Calculated properties

compound; space group; system; functional; remark; work function [eV]
Hf3RhS6; R-3; (11-20) surface, 12.1-Å-thick slab; DFT (PBEsol); -; 5.10
Sr6RhSb2; P-62m; (10-10) surface, 15.0-Å-thick slab; DFT (r2SCAN); -; 2.39
SrRh2Zn; -; (11-20) slab, thickness t ≈ 11 Å (ordered-cell indices); hybrid DFT (HSE06); -; 3.67
Fe2PtNi; I4/mmm; (100) surface, 3.6-Å-thick slab; r²SCAN+rVV10; -; 4.74
PuOsB4; Cmmm; (010) surface, 9.4-Å-thick slab; optPBE-vdW; not the ground state; 3.38
Pd5Ag4Zn; P4/mmm; (110) surface, 8.0-Å-thick slab; DFT (r2SCAN); -; 4.66
PdSnSe3; P21/m; sheet, 2 layers; DFT (LDA); -; 5.32
Ta4AuSiC2; P-6m2; (11-20) surface, 7.9 Å film; DFT (r2SCAN); -; 4.16
Rh3Al; I4/mmm; (100) surface, 7.6-Å-thick slab; DFT (r2SCAN); -; 4.82
Hf3RhAu2Al3; P-62m; (10-10) surface, 11.5-Å-thick slab; vdW-DF-cx; -; 3.33
Ti3Mo2Pt; Cmmm; (010) surface, 13.2-Å-thick slab; MS-PBEl; -; 4.21
ScAuAgGa; -; (110) slab, thickness ≈ 9 Å, Zn substituted for the outermost Ag; BEEF-vdW; -; 4.22
Hf2CoAu; P21/m; (100) surface, 10.0-Å-thick slab; DFT (r2SCAN); -; 4.34
Co2AgAl3; P4/mmm; (110) surface, 6.0-Å-thick slab; DFT (PBEsol); -; 4.79
FeCoNi3; I4mm; (100) surface, 3.7 Å film; hybrid DFT (HSE06); -; 4.14
ZrPd2In; -; (110) slab, thickness ≈ 7 Å, Ga substituted for the outermost In; BLYP; -; 3.82